TPSS gives carrollite (Co2CuS4) (remark: doubtful: it includes the strain energy of another functional's geometry) an energy of mixing from Co3S4 and Cu3S4 in the Fd-3m structure of -146.4 meV/atom.
TPSS predicts that orthorhombic CoCu2S4 (Imma) (remark: doubtful: it includes the strain energy of another functional's geometry) has an energy of mixing from Co3S4 and Cu3S4 in the Fd-3m structure of -73.64 meV/atom.
DFT-LDA gives rhombohedral CoCu5S8 (R-3m) (remark: doubtful: it includes the strain energy of another functional's geometry) an energy of mixing from Co3S4 and Cu3S4 in the Fd-3m structure of -29.55 meV/atom.